First-principles data

layered hexagonal (held flat) AlN with Zn on 8.33% of the cation sites and Hf on 8.33% of the cation sites, clamped to the wurtzite phase's (0001) plane at -3% biaxial strain, one quasi-random Al40Zn4Hf4N48 cell | r2SCAN+rVV10 | effective CN of N: 3.2 | mean bond length around N: 1.788 Å
short-circuited metal-ferroelectric-metal capacitor with (001)-oriented Pca21 Hf₀.₅Zr₀.₅O₂ and IrAl(110) electrodes, 8 cation layers, ordered cation arrangement, CsCl-type IrAl pseudomorphic to the film, single ferroelectric domain, abrupt junctions, P relative to centrosymmetric cubic fluorite | TASK on r2SCAN+rVV10 geometries (remark: the same calculation in r2SCAN+rVV10 missed its lab check; includes any change in the interface's bonding) | switching-induced shift of the electron injection barrier (P away from minus toward the electrode): -0.28 eV
surface-fluorinated monoclinic HfO₂(001) bearing 7.6 bridging fluorine atoms per square nanometer, Cl atom (bonded to B; one of 2 alike) of intact adsorbed BCl3, adsorbate coverage of 0.95 per nm² | PBEsol ΔSCF on r2SCAN+rVV10 geometries (remark: not checked against measurements; one of several forms of this termination; the surface is metastable, as it has a lower form; partly dissociated, with a bond stretched by over 18%) | Cl 2p3/2 core-electron binding energy shift (ΔCEBE) relative to Cl bound to B in an isolated BCl₃ molecule: -2.56 eV
bare (111)-oriented nickel surface, ordered monolayer of the phosphonic acid C12H24F3O3P (R-PO(OH)2 → RPO3H* + ½ H2, R = 12,12,12-trifluorododecyl), 1-molecule cell, 3.21 molecules/nm² | BEEF-vdW on rev-vdW-DF2 geometries (remark: this kind of calculation missed its lab check; such changes were mostly too negative) | work function change upon coating: -0.60 eV
monoclinic ZrO₂, carbon-carbon pair (CO–CO), charge +1, at a 3-fold site of O, C1 symmetry, atom: one of the defect's two C, with 1 C and 3 Zr as neighbours | r2SCAN meta-GGA | Einstein frequency along the stiffest axis (all other atoms fixed): 1183 cm^-1 | Einstein wavenumber along the intermediate principal axis (all other atoms fixed): 533 cm^-1 | lowest principal Einstein frequency of the atom with the rest of the lattice held fixed: 374 cm^-1
amorphous ternary oxide containing indium and zinc in a mole ratio of 2 to 1, O atom (neighbours Zn at 1.98 Å (which has 4 O), In at 2.20 Å (6 O), In at 2.26 Å (5 O), Zn at 2.27 Å (5 O)), defect-free, melt-quenched sample 4, broadened by 1 eV, energy scale aligned to the experimental peak of ZnO | r2SCAN with half a core hole (remark: such values missed their lab check; a learned potential made the glass) | rising-edge energy at 0.25 Mb in the O K-edge absorption spectrum: 531.41 eV | O K-edge absorption centroid position in the 528–548 eV window: 537.91 eV | E_peak (O K-edge XAS, peak 1 of 3): 534.3 eV | O K-edge XAS peak position (peak 2 of 3): 537.3 eV | energy position of peak 3 of 3 in the O K-edge absorption spectrum: 544.2 eV
V_O filled by one H in amorphous In-Hf-O, In:Hf = 5:1, charge -1, with H bonded to In at 1.89 Å, Hf at 2.03 Å, In at 2.29 Å, and 2.37 Å from the nearest O | r2SCAN meta-GGA (remark: a learned potential made the glass; this method's wavenumbers just missed their lab check) | ω_max of H (harmonic): 1368 cm^-1 | Bader charge of the hydrogen atom: -0.54 e
gaseous TiEtCl, name: chloro(ethyl)titanium | G0W0@ωB97X-D3(BJ)//ωB97X-D3(BJ) (remark: not checked against measurements) | vertical ionization energy from occupied level 13 (counted from the HOMO, degenerate levels as one): 24.6 eV
hydroxylated α-Al2O3(0001), with 15.3 bridging OH per nm², after replacing 10.2 OH per nm² by Br, 1.37 nm² cell | r2SCAN+rVV10 (remark: a rebuilt layer, which a real surface needn't reach) | dbb(Al–O), mean over intact back bonds, after modification, surface Al bonded to 1 added Br: 1.836 Å
SiBr₂F₂ + HF → SiBrF₃ + HBr (gas-phase protonolysis) | ωB97X-D3(BJ) | activation entropy ΔS‡ at 298 K and 1 bar for the singlet pathway from isolated reactants: -137.1 J/(mol K) | zero-point energy correction to the activation enthalpy from separated reactants (singlet pathway): 0.5 kJ mol⁻¹
elementary step CH₂CHCH* → C₂H₂* + CH₂* on CoSi₂(110) with mixed Co/Si termination | harmonic transition-state theory on optB88-vdW//rev-vdW-DF2 (remark: the same calculation in rev-vdW-DF2 missed its lab check on barriers) | log10 k_fwd (s⁻¹) at 200 °C: 0.0 | log10 k_fwd (s⁻¹) at 300 °C: 2.3 | log10 k_fwd (s⁻¹) at 400 °C: 4.0 | log10 of the site-normalized backward rate constant in s⁻¹ at unit coverages, 300 °C: 1.7
interstitial H in a non-crystalline In-Sn-Zn mixed oxide (In:Sn:Zn = 1:1:1 by moles of metal), avg. over sites | DD-PBE0 (remark: a learned potential made the glass; not checked against measurements) | lowest single-hop barrier for proton transfer to another O, charge +1: 0.70 eV
cubic Y₂O₃ (space group Ia3̄), silicon-nitrogen pair (SiY–NO), q = +2, 6-fold coordinated Y site, host Y–O bond lengths 2.25–2.33 Å | r2SCAN meta-GGA | Y Bader charge (one atom, 3.8 Å from the defect center): 2.21 e | Y Bader charge (one atom, 3.9 Å from the defect center): 2.21 e | O Bader charge (one atom, 4.6 Å from the defect center): -1.47 e | O Bader charge (one atom, 4.7 Å from the defect center): -1.47 e
amorphous In-Ga-Zn oxide (In:Ga:Zn = 2:1:2), O atom (bonded to 1 In and 3 Zn; 3.07 Å from the defect) at an O vacancy with one H 3.2 Å away (charge -1; as H on metal; the missing O was bonded to 1 In, 1 Ga and 2 Zn; the metals nearest to the vacant site are Ga at 1.5 Å, In at 1.9 Å, Zn at 2.2 Å, In at 3.0 Å and In at 3.6 Å) | r2SCAN meta-GGA (remark: such values missed their lab check; a learned potential made the glass; metals trap two of the electrons, and in HSE06 such forms are almost never as stable as charge +1) | nuclear quadrupole coupling constant C_Q of ¹⁷O: -1.54 MHz | asymmetry ηQ of the quadrupole coupling tensor: 0.67
gaseous Co(tmeda)(OOH)Cl, tmeda: tetramethylethylenediamine | ωB97M-V//ωB97X-D3(BJ) | ground-state multiplicity: 4
amorphous ternary oxide containing indium and zinc in a mole ratio of 1 to 3, Zn atom (bonded to 4 O; 3.66 Å from the defect) at an O vacancy holding one H (charge -1; as H on metal; the missing O was bonded to 1 In and 3 Zn; nearest metals Zn at 1.5 Å, Zn at 1.9 Å, In at 2.2 Å, Zn at 2.7 Å and Zn at 2.9 Å) | HSE06 on r2SCAN geometries (remark: such values missed their lab check; a learned potential made the glass; it may ionize in a larger cell; metals trap two of the electrons, and in HSE06 such forms are almost never as stable as charge +1) | nuclear quadrupole coupling constant C_Q of ⁶⁷Zn: 23.5 MHz